Simulation summary

PET-OMat-S (machine-learned potential) predicts that monoclinic BeLiN (001) [#14] (7.1 Å film) has a surface energy σ of 2.39 J/m².
PET-MAD-S 1.6 (machine-learned potential) gives the (100) surface of Cu2InAlS4 [I-42m] (5.4 Å film) a surface energy σ of 0.89 J/m².